r²SCAN+rVV10 gives the reaction Si2H6(g) → Si2H5* + H* (dissociative adsorption; Si2H5 goes to the Ge atom and H to the Si atom) at the two atoms of one dimer (bare Si and bare Ge) on clean Si$_{0.5}$Ge$_{0.5}$(001)-(2×1) at the in-plane lattice constant of Si (−2.0% strain) (2.36 nm² cell) (remark: this method missed its lab check on barriers; one random arrangement of the alloy) an E$_{a}$ from the adsorbed state of 0.27 eV, an apparent activation energy (TS relative to the separated reactants) of -0.34 eV, a reverse barrier of 1.82 eV and an overall kinetic barrier (largest cumulative energy climb between any state and a later one) of 0.27 eV.
r²SCAN predicts that a Ga atom (bonded to 4 O; 3.29 Å from the defect) at an O vacancy holding one H (charge -1; as H on metal; the missing O was bonded to 1 Ga and 2 Zn; nearest metals Zn at 1.6 Å, Ga at 1.7 Å, Zn at 2.1 Å, Zn at 3.2 Å and Ga at 3.3 Å) in In-Ga-Zn oxide (amorphous, 1:1:2 metal atomic ratio) (remark: not checked against measurements; a learned potential made the glass; it may ionize in a larger cell; metals trap two of the electrons, and in HSE06 such forms are almost never as stable as charge +1; without the cell's charged background, about 0.2 eV higher per unit of positive charge; with the core hole its sign may differ) has an initial-state contribution to the Ga 1s binding energy shift from the average over Ga atoms in the defect-free film of -0.01 eV and a Ga 1s binding energy shift in the initial-state approximation, relative to the same atom without the defect of -0.10 eV.
rev-vdW-DF2//r²SCAN+rVV10 gives the reaction 1/2 H2(g) → H(surface) on initially bare GaAs(110), after adsorbing 4.4 H per nm² (1.35 nm² cell) (remark: r2SCAN+rVV10 missed its lab check on metals) a mean reaction energy between zero coverage and this coverage of -0.06 eV and a mean reaction energy between 3.0 nm⁻² and this coverage of -0.12 eV.
r²SCAN + T-matrix and Boltzmann transport gives the Se$_{\mathrm{O}}$ defect in monoclinic hafnium oxide (threefold O site, neutral, Se relaxed off the site, 1e20 defects/cm³, averaged over directions) (remark: this method missed its lab check; the host's anharmonic force constants fit less well than usual) a k$_{L}$ (T = 200 K) of 15.0 W/m-K, a k$_{L}$ (T = 400 K) of 8.03 W/m-K and a k$_{L}$ (T = 600 K) of 5.68 W/m-K.
r²SCAN gives the Mn-F pair (Mn on Cu's site and F on Cu's site) in Cu [Fm-3m] (108-site supercell) (remark: this method missed its lab check on indium's pairs in Cu and Ag) a binding energy of the lowest-energy configuration found (positive = attractive) of 0.316 eV.
PBE0-D3(BJ)/SMD//B3LYP-D4 with 12 explicit outer waters gives the aqueous equilibrium [V(H2O)6]³⁺ + C3H2O4²⁻ ⇌ [V(C3H2O4)(H2O)4]⁺ + 2 H2O (ligand, in any protonation state: malonate) (remark: the same calculation in ωB97M-V/SMD missed its lab check; the method's mean absolute error on like measurements is 3.3 log units) a base-10 logarithm of the binding constant K at 25 °C of 10.5.
r²SCAN gives O migration along the fcc Au Σ11 (113)[1-10] symmetric tilt GB (remark: this method missed its lab check) a relative energy of substitutional O, referenced to the most stable O state there of 0.31 eV and an energy of the O interstitial relative to the lowest-energy O configuration there of 0.00 eV.
rev-vdW-DF2 predicts that an ordered monolayer of C6H6O (R-OH → RO* + H*, R = phenyl, H* on a surface anion) on unpassivated (10-10) face of wurtzite ZnO (3.98 molecules per nm², 2 per cell) (remark: not checked against measurements) has a reaction energy per molecule relative to the uncoated surface and gas-phase molecules (negative = favorable) of -1.80 eV and an areal reaction energy ΔE/A (uncoated surface and gas as reference, ΔE < 0 favorable) of -7.1 eV/nm².
DD-PBE0 on HSE06 geometries predicts that the Co$_{\mathrm{Zr}}$ defect in m-zirconia (charge -2, spin 3/2, about C1 symmetry, nucleus: O with 2 Zr at 1.99 to 2.07 Å and 1 Co at 2.10 Å, 2.1 Å from the atom with the most spin) has an isotropic hyperfine parameter a for ¹⁷O of -12.8 MHz, a uniaxial hyperfine constant b of the oxygen-17 nucleus (A∥ = a + 2b) of -2.33 MHz, an oxygen-17 quadrupole coupling constant (QCC) of -1.38 MHz and a local spin population from Voronoi analysis of 0.031 electrons.
r²SCAN gives the B$_{\mathrm{Mg}}$–F$_{\mathrm{O}}$ pair in cubic MgO (magnesium oxide) [Fm-3m, no. 225] (charge 0, Cs symmetry, atom: the defect's B, with 2 O and 3 Mg as neighbours) a largest wavenumber from the one-atom partial Hessian (rest of the lattice frozen) of 841 cm^-1, an Einstein-oscillator wavenumber ν̃_E for one atom vibrating along its second-stiffest axis in an otherwise rigid lattice of 640 cm^-1 and an Einstein wavenumber along the softest principal axis (all other atoms fixed) of 439 cm^-1.
ωB97M-V//ωB97X-D3(BJ) predicts that gaseous Sb(NHMe)3 (name: tris(methylamido)antimony) has a cation energy change on optimisation from the neutral molecule's geometry of -0.50 eV.
r²SCAN+rVV10 gives the reaction O-Fe(C5H5)* + H2O → O-Fe(OH)* + CpH (co-reactant's ligand exchange; following O-H* + FeCp2 → O-Fe(C5H5)* + CpH; the grafted Fe is bonded to one O and one OH of the surface) on α-cristobalite SiO2(101) with 4.9 single silanols per nm² (1.63 nm² cell) (remark: not checked against measurements) an E$_{ads}$ before reaction (negative = bound) of -0.85 eV, an E(separated products) − E(separated reactants) of 0.57 eV, an E$_{rxn}$ at the most stable site found (separated products vs. separated reactants) of 0.28 eV, an energy of reaction from isolated reactants to adsorbed products, before any product desorbs of -0.53 eV and a ΔE$_{des}$ of the gaseous product of 1.10 eV.